Calculated properties

(111) L12 Fe3Ni surface, slab thickness = 4.0 Å by DFT-PBE => average DOS within approximately ±0.2 eV of the Fermi level 1.153 states/eV per atom, spin polarization ratio near the Fermi energy -68.70 %, largest on-site spin moment 2.663 μB